{"formula": "Cu3VTe4", "sg": "P-42m", "xc": "HSE06", "calculated direct band gap [eV]": 0.51, "calculated band-gap energy (incl. SOC) [eV]": 0.43}
{"formula": "Nd2Si3O9", "sg": "P6_3/mcm", "xc": "r²SCAN", "volume per atom [Å3/atom]": 14.3}
{"formula": "BaBi2O4", "sg": "C2/m", "xc": "r2SCAN+U", "ρ [g/cm³]": 6.65, "formation energy ΔEcp relative to the most competing phases [meV atom⁻¹]": 41}
{"formula": "Al2SeO6", "sg": "P42/mnm", "xc": "HSE06", "calculated direct band gap [eV]": 3.49, "calculated band-gap energy (incl. SOC) [eV]": 3.50}
{"formula": "Cu13Ta2Nb10O36", "sg": "C2/m", "xc": "r²SCAN", "remark": "the magnetic order is undecided", "largest local moment [Bohr magnetons]": 0.08, "magnetization [T]": 0.01, "magnitude of the spin polarisation P at the Fermi energy [%]": 74}
{"formula": "LiMgBeAl2PTe4", "sg": "P2_1", "xc": "r²SCAN", "net spin moment [μB per atom]": 0.00}
{"formula": "SnGeTeSe", "sg": "Pmc21", "case": "(001) surface", "xc": "r2SCAN+rVV10", "surface energy [J m⁻²]": 0.28}
{"formula": "ordered Ga0.8Al0.2N", "sg": "P-4m2", "xc": "r2SCAN, of the electrons alone, at long wavelengths", "n": 2.278, "birefringence δ": 0.004}
{"formula": "Ba5Ru2O9I2", "sg": "R-3m", "xc": "r2SCAN+rVV10", "calculated band gap [eV]": 0.95}
{"formula": "Rb15LiAg8Tb8Cl48", "sg": "Fmm2", "xc": "r2SCAN+rVV10", "ΔEf [eV atom⁻¹]": -2.15}
{"formula": "Sr2MgOsSi2", "sg": "P4/nmm", "xc": "GGA-PBEsol", "volume per atom [Å3/atom]": 23.4}
{"formula": "TaW2Pd(001) surface", "sg": "P4/mmm", "xc": "r²SCAN", "remark": "on the first side of (001), O next to Pd, H to Pd and Ta", "dissociation barrier of adsorbed H2O (r2SCAN) [eV]": 0.90, "H2O dissociation barrier starting from the gas-phase molecule at the r2SCAN level [eV]": 0.40, "transition-state (TS) energy for H2O splitting at the r2SCAN level [eV]": 0.4}
{"formula": "Sb3SeS3(10-2) surface", "sg": "P-1", "xc": "r2SCAN+D4", "remark": "perhaps lowered by a distortion", "surface energy [J m⁻²]": 0.19}
{"formula": "pyrochlore Y2Os2O7", "case": "neutral O vacancy (V_O)", "xc": "r²SCAN", "change in total cell magnetization due to one vacancy [Bohr magnetons]": 0.00}
{"formula": "Be3WN4", "sg": "P6_3mc", "xc": "r2SCAN+rVV10", "compression modulus [GPa]": 199}
{"formula": "PbThO4", "sg": "Pca2_1", "xc": "HSE06+D3", "calculated direct band gap [eV]": 2.31, "calculated band-gap energy (incl. SOC) [eV]": 2.18, "ρ [g/cm³]": 10.07, "formation energy ΔEcp relative to the most competing phases [meV atom⁻¹]": 35}
{"formula": "Pt3Ga2Si4(201) surface", "sg": "C2/m", "xc": "r²SCAN", "work function [eV]": 4.86}
{"formula": "HgCd3Ta4O14", "sg": "R-3m", "xc": "HSE06", "ΔEf [eV atom⁻¹]": -2.25}
{"formula": "InTeS", "sg": "P2_1/c", "xc": "r2SCAN+rVV10", "ΔEf [eV atom⁻¹]": -0.49}
{"formula": "Be2Ga5P5Se2", "sg": "Imm2", "case": "start: r²SCAN", "xc": "G0W0 from r2SCAN", "lowest direct QP gap from one-shot GW starting from r2SCAN [eV]": 2.55, "minimum direct gap minus fundamental gap from G0W0 on top of r2SCAN [eV]": 0.05}
{"formula": "clinopyroxene MgGeO3", "sg": "C2/c", "xc": "r2SCAN+rVV10, averaged at 300 K", "average hole effective mass [m0]": 2.13}
{"formula": "CsPt2Ga", "sg": "I-42d", "xc": "r2SCAN+rVV10", "volume per atom [Å3/atom]": 26.5}
{"formula": "Co3Pt", "sg": "P2_1/m", "xc": "r²SCAN", "ΔEf [eV atom⁻¹]": -0.02}
{"formula": "Na3YIn2S6", "sg": "C2/m", "xc": "r²SCAN", "volume per atom [Å3/atom]": 21.6}
{"formula": "CsAgHg2Si2Te6", "sg": "P-1", "xc": "GGA-PBEsol", "net spin moment [μB per atom]": 0.00}
{"formula": "Mg4Ta6Mo6InGeC9(001) surface", "sg": "Cm", "xc": "the study of adsorption in HSE06+D4 (starting from r2SCAN's structures)", "remark": "on one of two sides that nearly tie", "O adsorption energy (HSE06+D4) [eV]": -0.69, "difference in adsorption energies ΔE_ads(C) − ΔE_ads(O) from D4-corrected HSE06 [eV]": 3.83}
{"formula": "Bi3PtGe2O11", "sg": "Pc", "xc": "r²SCAN", "net spin moment [μB per atom]": 0.00}
{"formula": "SrC2 (strontium dicarbide)", "sg": "P4_2/mmc", "xc": "HSE06 with spin-orbit coupling where it matters, over all directions", "conduction-band effective mass [m0]": 0.47}
{"formula": "AgWS2I", "sg": "P2/c", "xc": "r2SCAN+rVV10", "net spin moment [μB per atom]": 0.00}
{"formula": "Cu2In2TeS3", "sg": "C2", "xc": "r²SCAN", "volume per atom [Å3/atom]": 23.2}
{"formula": "Y2PdN", "sg": "Cmcm", "xc": "LDA", "rigidity modulus [GPa]": 49, "elastic modulus (E) [GPa]": 128}
{"formula": "Sr3GaSb3", "sg": "P21/c", "xc": "r2SCAN+rVV10", "ΔEf [eV atom⁻¹]": -1.06}